DFT results

Formula & Case & Theory & Remark & Result \\
\hline
gas-phase reaction MoCl4 + NH3 → MoCl3(NH2) + HCl & - & ωB97M-V//PBE0-D3(BJ) & not checked against measurements & reaction enthalpy at 298 K 42.1 kJ/mol; Gibbs energy of reaction at 298 K and 1 bar 37 kJ/mol; Gibbs energy of reaction at 500 K and 1 bar 33 kJ/mol; Gibbs energy of reaction at 700 K and 1 bar 28 kJ/mol \\
the gas-phase protolysis Rh(CH2CHCH2)(CO)2 + N2H4 → Rh(NH2NH)(CO)2 + CH3CHCH2 & - & PBE0-D3(BJ)//ωB97X-D3(BJ) & the same calculation in ωB97M-V missed its lab check on transition metals' reaction enthalpies & reaction enthalpy at 298 K 21.6 kJ/mol \\
reaction Ta(CH3)3Cl2(g) + SiH4(g) → Ta(SiH3)(CH3)3Cl(g) + HCl(g) & - & r²SCAN-D4//ωB97X-D3(BJ) & not checked against measurements & reaction enthalpy at 298 K 184.5 kJ/mol \\
gas-phase reaction cyclo[C(CH2CH3)CH2CH2CH2CH2CH] → cyclo[C(CH2CH3)CHCH2CH2CHCH] + H2 & - & ωB97M-V//PBE0-D3(BJ) & not checked against measurements & reaction enthalpy at 298 K 118.3 kJ/mol \\
the gas-phase reaction CH2CHOH → CH2CO + H2 & - & CCSD(T)//PBE0-D3(BJ) & not checked against measurements & reaction enthalpy at 298 K 76.9 kJ/mol \\
the gas-phase ligand exchange Pt(CH3)2(CO)2 + AlCl3 → Pt(CH3)Cl(CO)2 + Al(CH3)Cl2 & - & ωB97M-V//ωB97X-D3(BJ) & not checked against measurements & reaction enthalpy at 298 K 36.5 kJ/mol; Gibbs energy of reaction at 100 °C and 1 bar 30.5 kJ/mol; Gibbs energy of reaction at 200 °C and 1 bar 29.1 kJ/mol; Gibbs energy of reaction at 300 °C and 1 bar 27.7 kJ/mol; Gibbs energy of reaction at 400 °C and 1 bar 26.4 kJ/mol \\
gas-phase conversion of BBr3 to BBr2I via protonolysis by HI with release of HBr & - & CCSD(T)//ωB97X-D3(BJ) & - & reaction enthalpy at 298 K 13.1 kJ/mol \\
the gas-phase reaction SiH2Cl2 → SiHCl + HCl & - & ωB97M(2)//PBE0-D3(BJ) & - & reaction enthalpy at 298 K 277.6 kJ/mol \\
the gas-phase reaction Hf(NMe2)3(OtBu) → Hf(NMe2)3(OH) + Me2C=CH2 & - & ωB97M-V//PBE0-D3(BJ) & not checked against measurements & reaction enthalpy at 298 K 73.1 kJ/mol; Gibbs energy of reaction at 298 K and 1 bar 17 kJ/mol; Gibbs energy of reaction at 500 K and 1 bar -25 kJ/mol; Gibbs energy of reaction at 700 K and 1 bar -67 kJ/mol \\
the gas-phase insertion RuOF4 + SiH2 → RuO(SiH2F)F3 & - & r²SCAN-D4//ωB97X-D3(BJ) & the same calculation in ωB97M-V missed its lab check on transition metals' reaction enthalpies; a species has a lower, rearranged form & reaction enthalpy at 298 K -440.2 kJ/mol \\
the gas-phase reaction Hf(vinyl)(OMe)3 → HfH(OMe)3 + C2H2 & - & CCSD(T)//PBE0-D3(BJ) & not checked against measurements & reaction enthalpy at 298 K 172.6 kJ/mol \\
the gas-phase reaction Mo(N(CH3)2)4 → Mo(N(CH3)2)3 + N(CH3)2 & - & rev-vdW-DF2//PBE0-D3(BJ) & not checked against measurements & reaction enthalpy at 298 K 312.4 kJ/mol \\
gas-phase reaction Al(OiPr)3 + NH3 → Al(NH2)(OiPr)2 + iPrOH & - & r²SCAN-D4//PBE0-D3(BJ) & not checked against measurements & reaction enthalpy at 298 K 49.0 kJ/mol \\
gas-phase oxygen transfer MoO2(acac)2 + CO → MoO(acac)2 + CO2 & acac: acetylacetonate & PBE0-D3(BJ)//ωB97X-D3(BJ) & the same calculation in ωB97M-V missed its lab check on transition metals' reaction enthalpies & reaction enthalpy at 298 K -40.8 kJ/mol \\
gas-phase reaction Al(dmap)Cl2 → AlCl2 + dmap & dmap: 1-dimethylamino-2-propoxide & r²SCAN+rVV10//PBE0-D3(BJ) & not checked against measurements & reaction enthalpy at 298 K 555.7 kJ/mol \\
gas-phase addition reaction of VOCl3 with SiH4 giving V(SiH3)(OH)Cl3 & - & ωB97M-V//ωB97X-D3(BJ) & not checked against measurements; a species has a lower, rearranged form & reaction enthalpy at 298 K 67.8 kJ/mol; Gibbs energy of reaction at 100 °C and 1 bar 110.0 kJ/mol; Gibbs energy of reaction at 200 °C and 1 bar 121.7 kJ/mol; Gibbs energy of reaction at 300 °C and 1 bar 133.1 kJ/mol; Gibbs energy of reaction at 400 °C and 1 bar 144.4 kJ/mol \\
MoCl4 + Si2H6 → Mo(SiH3)2Cl4 (gas phase, oxidative addition) & - & ωB97M-V//ωB97X-D3(BJ) & this method missed its lab check on transition metals' reaction enthalpies & reaction enthalpy at 298 K 108.7 kJ/mol; Gibbs energy of reaction at 100 °C and 1 bar 176.7 kJ/mol; Gibbs energy of reaction at 200 °C and 1 bar 194.6 kJ/mol; Gibbs energy of reaction at 300 °C and 1 bar 212.3 kJ/mol; Gibbs energy of reaction at 400 °C and 1 bar 229.7 kJ/mol \\
the gas-phase reaction Al(CH3CH(CH3)O)(CH3)2 + Si(OH)(NH2)3 → Al(CH3CH(CH3)O)(OSi(NH2)3)(CH3) + CH4 & second reactant: a molecular model of a silanol on nitride; surface modeled: silicon nitride & PW6B95-D3(BJ)//ωB97X-D3(BJ) & not checked against measurements; the new group bends back onto the metal, which a surface may not allow & reaction enthalpy at 298 K -212.6 kJ/mol \\
gas-phase conversion of NbCl5 to Nb(CH3O)Cl4 via protonolysis by CH3OH with release of HCl & - & PW6B95-D3(BJ)//ωB97X-D3(BJ) & the same calculation in ωB97M-V missed its lab check on transition metals' reaction enthalpies & reaction enthalpy at 298 K -35.9 kJ/mol \\
homogeneous gas reaction in which NbI5 and AlCl3 swap ligands to yield NbClI4 and AlCl2I & - & PW6B95-D3(BJ)//ωB97X-D3(BJ) & not checked against measurements & reaction enthalpy at 298 K 7.2 kJ/mol \\
gas-phase reaction TaBr5 + NH3 → TaBr4(NH2) + HBr & - & ωB97M(2)//PBE0-D3(BJ) & not checked against measurements & reaction enthalpy at 298 K 19.1 kJ/mol \\
the gas-phase ligand exchange Ni(CH2CHCH2)Cp + Al(CH3)3 → Ni(CH2CHCH2)(CH3) + Al(CH3)2Cp & - & ωB97M-V//ωB97X-D3(BJ) & not checked against measurements & reaction enthalpy at 298 K 134.6 kJ/mol; Gibbs energy of reaction at 100 °C and 1 bar 125.0 kJ/mol; Gibbs energy of reaction at 200 °C and 1 bar 122.2 kJ/mol; Gibbs energy of reaction at 300 °C and 1 bar 119.3 kJ/mol; Gibbs energy of reaction at 400 °C and 1 bar 116.4 kJ/mol \\
the gas-phase reaction Si(CH3)2(N(CH3)2)2 + Si(NH2)(OSiH3)3 → Si(CH3)2(N(CH3)2)(NHSi(OSiH3)3) + HN(CH3)2 & second reactant: a molecular model of an amino group on oxide; surface modeled: silicon oxynitride & PBE0-D3(BJ)//ωB97X-D3(BJ) & not checked against measurements & reaction enthalpy at 298 K -28.6 kJ/mol \\
gas-phase reaction Cu(dmap)2 + HF → CuF(dmap) + Hdmap & dmap: 1-dimethylamino-2-propoxo & ωB97M(2)//PBE0-D3(BJ) & not checked against measurements & reaction enthalpy at 298 K 60.2 kJ/mol \\
gas-phase reaction Mg(NEtMe)2 → MgH(NEtMe) + MeN=CHMe & - & CCSD(T)//PBE0-D3(BJ) & not checked against measurements & reaction enthalpy at 298 K 125.5 kJ/mol \\
gas-phase reaction TiEtCl3 → TiHCl3 + C2H4 & - & PBE0-D3(BJ) & not checked against measurements & reaction enthalpy at 298 K 165.2 kJ/mol; reaction entropy at 298 K and 1 bar 143 J/(mol K) \\
gas-phase reaction ZnMe(NHEt) → ZnHMe + HN=CHMe & - & CCSD(T)//PBE0-D3(BJ) & not checked against measurements & reaction enthalpy at 298 K 109.2 kJ/mol \\
gas-phase reaction SiCl3OCH(CH3)2 → CH3CHCH2 + SiCl3OH & - & rev-vdW-DF2//PBE0-D3(BJ) & not checked against measurements & reaction enthalpy at 298 K 67.2 kJ/mol \\
gas-phase oxidative addition Rh(C2H4)(acac) + H2O → RhH(C2H4)(acac)(OH) & acac: acetylacetonate & PBE0-D3(BJ)//ωB97X-D3(BJ) & the same calculation in ωB97M-V missed its lab check on transition metals' reaction enthalpies; a species has a lower, rearranged form & reaction enthalpy at 298 K -25.5 kJ/mol \\
gas-phase reaction MoO2(acac)2 → MoO2(acac) + acac & acac: acetylacetonate & ωB97M(2)//PBE0-D3(BJ) & not checked against measurements & reaction enthalpy at 298 K 325.8 kJ/mol \\
gas-phase reaction SiCl3CH2CHCH2 → CH2CHCH2Cl + SiCl2 & - & optB88-vdW//PBE0-D3(BJ) & not checked against measurements & reaction enthalpy at 298 K 279.0 kJ/mol \\
gas-phase reaction Ir(thd)(chd) + NH3 → Ir(NH2)(chd) + Hthd & chd: 1,3-cyclohexadiene, thd: 2,2,6,6-tetramethyl-3,5-heptanedionato & r²SCAN-D4//PBE0-D3(BJ) & not checked against measurements & reaction enthalpy at 298 K 99.5 kJ/mol \\